First-principles data

r2SCAN+rVV10 predicts that a film of Hf(0001) on W-terminated WC(0001) (remark: this method failed its lab check) has a work of separation of 4.57 J/m², a work of adhesion (at most twice the metal's surface energy) of 4.33 J/m² and a contact angle of 0 degrees. r2SCAN+rVV10 gives cubic CuI(100) deposited on tetragonal CuAlTe2(001), lattice match 3 a work of separation of 1.20 J/m², a shortest distance across of 2.51 Å and an interface dipole of 0.15 eV. r2SCAN+rVV10 gives I4/mmm Pt2Si(101) on Pnma Mg2SiO4(100) (remark: this method failed a lab check: work of separation) a work of separation of 0.89 J/m². r2SCAN+rVV10 predicts that a film of Be(0001) on Ta-terminated Ta2N(0001) (remark: this method failed its lab check) has a work of separation of 4.84 J/m², a work of adhesion (at most twice the metal's surface energy) of 3.99 J/m² and a contact angle of 0 degrees. r2SCAN+rVV10 gives Immm Sr2PdO3(001) on P42/mbc SeO2(100) a work of separation of 0.57 J/m², a shortest distance across of 2.57 Å and an interface dipole of -3.60 eV. r2SCAN+rVV10 gives a film of Au(001) on baddeleyite-type HfO2(111) (remark: this method failed a lab check: a work of adhesion's change between two substrates) a work of separation of 0.74 J/m², a work of adhesion (at most twice the metal's surface energy) of 0.74 J/m² and a contact angle of 118 degrees. r2SCAN+rVV10 gives Pm-3m Ti3AlC(100) on Pm-3m CsPbCl3(100) (remark: this method failed a lab check: work of separation) a work of separation of 1.38 J/m². r2SCAN+rVV10 gives hexagonal MoP(10-11) deposited on triclinic Fe3Al2Si3(001) (remark: this method failed a lab check: work of separation) a work of separation of 3.48 J/m². r2SCAN+rVV10 gives hexagonal WN(0001) deposited on rhombohedral Al4C3(0001) (remark: this method failed a lab check: work of separation) a work of separation of 2.36 J/m². r2SCAN+rVV10 gives Pb(111) on CaMoO4(112) (scheelite structure) (remark: this method failed a lab check: a work of adhesion's change between two substrates) a work of separation of 0.38 J/m², a work of adhesion (at most twice the metal's surface energy) of 0.38 J/m² and a contact angle of 101 degrees. r2SCAN+rVV10 gives Bi(0001) on C-ended WC(0001) (tungsten carbide structure) a work of separation of 1.64 J/m², a contact angle of 0 degrees and a spacing of 1.76 Å. r2SCAN+rVV10 gives cubic LaMg2(111) deposited on cubic ZrW2(111) a work of separation of 3.54 J/m², a shortest distance across of 2.85 Å and a contact potential of -1.23 eV.